We ran r2SCAN meta-GGA on MgRhBi (space group F-43m) and found that its formation energy from the elements is -0.34 eV/atom. When rhombohedral RbRhSeS (space group R3m, rhombohedral) is calculated with r2SCAN meta-GGA, the formation energy from the elements is -0.87 eV/atom. When MnCoP2 (space group Pmc21) is calculated with r2SCAN meta-GGA, the formation energy from the elements is -0.53 eV/atom. We ran r2SCAN meta-GGA on V3C2 (space group R-3c) and found that its formation energy from the elements is -0.57 eV/atom. When orthorhombic Ti₄Ir₃Pd (space group Pmma, orthorhombic) is calculated with r2SCAN meta-GGA, the formation energy from the elements is -0.83 eV/atom. When orthorhombic Cs₃NbTe₂S₂ (space group Fmm2, orthorhombic) is calculated with r2SCAN+rVV10, the formation energy from the elements is -1.25 eV/atom. We ran r2SCAN+rVV10 on orthorhombic NdErSe₃ (space group Cmcm, orthorhombic) and found that its formation energy from the elements is -2.22 eV/atom. We ran r2SCAN meta-GGA on rhombohedral Rb₄TlLa₃O₈ (space group R-3m, rhombohedral) and found that its formation energy from the elements is -2.36 eV/atom. We ran r2SCAN+rVV10 on monoclinic TlCeP₂S₇ (space group P2₁/c, monoclinic) and found that its formation energy from the elements is -0.90 eV/atom. We ran r2SCAN+rVV10 on monoclinic LiTl₂LuBr₆ (space group P2₁/c, monoclinic) and found that its formation energy from the elements is -1.57 eV/atom. We ran r2SCAN+rVV10 on hexagonal Ca₆GaSb₂ (space group P-62m, hexagonal) and found that its formation energy from the elements is -0.83 eV/atom. We ran r2SCAN meta-GGA on rhombohedral Y₃Pd₇Au₂ (space group R-3m, rhombohedral) and found that its formation energy from the elements is -0.73 eV/atom.